Calculated properties

Within DFT-r2SCAN, B diffusion along the Σ5 (001) twist grain boundary in bcc Mo (remark: this method missed its lab check) is found to have a segregation energy, E_seg, with respect to the most stable bulk site in Mo (negative for attraction) of -3.45 eV.